[r2SCAN meta-GGA] cubic SnBa2SbO6 (space group Fm-3m): principal EFG component Vzz at the Ba site = 0.00 ×10²¹ V/m², principal EFG component Vzz at the Sn site = 0.00 ×10²¹ V/m², principal EFG component Vzz at the Sb site = 0.00 ×10²¹ V/m², principal EFG component Vzz at the O site = 11.6 ×10²¹ V/m², ηQ(O) = 0.00, abs(CQ) for O = 7.16 MHz